intermetallic Ti$_2$RuZn (P4/mmm, #123), +2% [001] uniaxial strain, lateral dimensions fixed by HSE06 (remark: without LO-TO splitting) -> top optical phonon 307 cm-1
Sc2GaN3 (I4/mmm), at 3 GPa by PBEsol (remark: without LO-TO splitting) -> top optical phonon 659 cm-1
K$_2$NbBiO$_6$ (potassium niobium bismuth oxide) (Fm-3m, #225) by r2SCAN (remark: without LO-TO splitting) -> top optical phonon 816 cm-1
PtPbS (Pca21) by PET-MAD-S 1.6 (machine-learned potential) (remark: without LO-TO splitting) -> top optical phonon 291 cm-1
GaAl3PSb3 (Pm) by PET-OMAD-S (machine-learned potential) (remark: without LO-TO splitting) -> top optical phonon 385 cm-1
PdPt$_2$As$_2$ (palladium platinum arsenide) (R-3m, #166) by HSE06 (remark: without LO-TO splitting) -> top optical phonon 215 cm-1
MgZnSi$_2$Sb$_3$P (P1, #1), +1.6% [001] uniaxial strain, lateral dimensions fixed by PBEsol (remark: without LO-TO splitting) -> top optical phonon 415 cm-1
Sr$_2$ScNbO$_6$ (strontium scandium niobium oxide) (Fm-3m, #225) by HSE06 (remark: without LO-TO splitting) -> top optical phonon 874 cm-1
Ba$_6$S$_5$Te (C2/m, #12), [001]–[010] shear strain: +2.25% by PBEsol (remark: without LO-TO splitting) -> top optical phonon 217 cm-1
B$_2$NP (P3m1, #156), (10-10) plane strained biaxially by +2% by GFN1-xTB (tight binding) (remark: without LO-TO splitting) -> top optical phonon 900 cm-1
PbGe$_2$S$_2$Se (Cmc2$_1$, #36), lattice fixed to that of PbSn$_2$S$_2$Se by PET-MAD-S 1.6 (machine-learned potential) (remark: without LO-TO splitting) -> top optical phonon 306 cm-1
intermetallic Ta$_2$Pb (I4/mmm, #139), (110) plane strained biaxially by -2.4% by PBEsol (remark: without LO-TO splitting) -> top optical phonon 176 cm-1